DFT results

We ran SCAN on C2 Ge2 Si3 Sn1 in Cm (remark: doubtful: it includes the strain energy of another functional's geometry) and found that its E_mix (ref. SnSi3Ge4 and SnSi3C4, both Cm) is 33.83 meV atom⁻¹.